Calculations on NiAl thermal ALD (substrate: Al-terminated NiAl(100), first pulse: Ni(tmeda)Cl₂, second pulse: Al(C₂H₅)₃) (doses: 10 Pa for 2 s then 100 Pa for 10 s, with 5 s purges, tmeda: tetramethylethylenediamine) with a mean-field microkinetic model on RPBE//rev-vdW-DF2 (worse than guessing on published processes) (remark: this model missed its lab check; growth from the precursor alone may be false; the precursor already loosens a ligand as it lands; the model has no sink for the precursor's carbon, so any that stays limits growth; the precursor may be bound too weakly, as this method favours another spin; self-limited growth, off the film's composition, with solid C favoured) yield a net Al growth per cycle (100 °C) of 0.00 atoms/nm² and a net Ni growth per cycle (100 °C) of 2.0 atoms/nm².
Calculations on a Si dangling bond (backed by two Si and one O) (charge 0; spin moment 1 μB; 0.6 Å into the Si from the Si/SiO2 interface at the channel's upper face; nearest its centre are Si at 0.0 Å, O at 1.6 Å and Si at 2.3 Å) in a stack of (001) silicon with Al₂O₃ over an interlayer of SiO₂ with PBEsol on HSE06 geometries (remark: atoms' shifts narrowly missed their lab check; one small model of the interface) yield an initial-state O 1s binding-energy shift caused by the defect (one atom 3.7 Å from the defect's centre) of 0.02 eV, an initial-state Si 2p binding-energy shift caused by the defect (mean over 2 atoms 3.8 Å from the defect's centre) of 0.01 eV, an initial-state Si 2p binding-energy shift caused by the defect (mean over 2 atoms 3.9 Å from the defect's centre) of 0.00 eV, an initial-state O 1s binding-energy shift caused by the defect (one atom 3.9 Å from the defect's centre) of -0.01 eV, an initial-state O 1s binding-energy shift caused by the defect (one atom 4.1 Å from the defect's centre) of 0.04 eV and an initial-state O 1s binding-energy shift caused by the defect (mean over 2 atoms 4.2 Å from the defect's centre) of 0.01 eV.
With r2SCAN-D4//ωB97X-D3(BJ), we obtain for the product complex of the gas-phase ligand exchange Nb((CH3)3CN)(N(CH3)2)3 + BCl3 → Nb((CH3)3CN)(N(CH3)2)2Cl + BCl2N(CH3)2 (spin-zero state) (remark: not checked against measurements) an enthalpy at 298 K relative to the separated reactants of -260.9 kJ/mol.
Calculations on Ni on Zr's site in monoclinic ZrO2 (space group P21/c) (net spin 1 μB at charge -1 and 2 μB at charge -2) with r²SCAN (remark: the host also self-traps holes; such barriers missed their lab check, and real ones can be far lower) yield a Marcus capture barrier (hole capture at charge -2) of 0.01 eV.
With harmonic transition-state theory on RPBE//rev-vdW-DF2, we obtain for the dissociation of adsorbed HCOOH to adsorbed HCO and OH on the Ru(0001) surface with CH₂CHCHCH₂ preadsorbed at a coverage of 2.0 nm⁻² (periodic surface cell of 1.02 square nanometres) (remark: an adsorbed state may be short-lived) a log10 of the backward rate constant in s⁻¹ (300 °C, per site at unit coverages) of 6.0.
With r²SCAN, we obtain for the fluorine-on-oxygen substitutional defect in InGaZnO₄ (amorphous) (parent site O, CN = 4: Zn (1.91 Å), In (2.16, 2.16, 2.29 Å)) (remark: a learned potential made the glass; not checked against measurements; one site in one model) a Fermi level, counted upwards from the conduction band minimum, at which the ion takes two electrons and parts into a neutral O vacancy and a distant ion (charge +1) of 0.90 eV.
With r²SCAN, we obtain for an H atom (of a hydroxyl; nearest O at 0.992 and 1.84 Å; its O has Zn at 1.99 Å (which has 4 O), Ga at 2.01 Å (4 O), Zn at 2.25 Å (4 O)) at interstitial H (charge +1; as a hydroxyl; nearest metals Zn at 2.4 Å, Ga at 2.4 Å, Zn at 2.6 Å, In at 2.7 Å and Ga at 3.3 Å) in In-Ga-Zn oxide (amorphous, 1:1:4 metal atomic ratio) (remark: such values missed their lab check, which had only other elements; a learned potential made the glass; includes a lasting rearrangement of the glass) a quadrupole coupling C_Q of ²H of 0.216 MHz and a field-gradient asymmetry η of 0.09.
With HSE, we obtain for Ta on Ge's site in rutile GeO2 (space group P42/mnm) (in its lowest form at each charge) (remark: not checked against measurements) a change in formation energy at a hydrostatic volume change of -1.5% (charge +1, Fermi level at the valence band top) of 175 meV, a change in formation energy at a hydrostatic volume change of +1.5% (charge +1, Fermi level at the valence band top) of -165 meV, a change in formation energy at -2% biaxial strain in the (001) plane (charge +1, Fermi level at the valence band top) of 258 meV, a change in formation energy at +2% biaxial strain in the (001) plane (charge +1, Fermi level at the valence band top) of -216 meV, a change in formation energy at -1% strain under uniaxial stress along [100] (charge +1, Fermi level at the valence band top) of 26 meV and a change in formation energy at +1% strain under uniaxial stress along [100] (charge +1, Fermi level at the valence band top) of -39 meV.